Calculated properties

compound & symmetry & case & method & net spin moment of the cell [μB] & largest spin moment on one atom [μB] \\
\hline
rutile manganese(II) fluoride & P4$_{2}$/mnm, #136 & Ni-for-Mn substitution (Ni$_{Mn}$), 1 of 8 replaced & PBEsol+U & 3 & 4.682 \\
monoclinic Ge$_{2}$SiN$_{4}$ & Cc, #9 & neutral N self-interstitial (N$_{i}$), calculated in a cell of 28 atoms & PW91 & 1 & 0.389 \\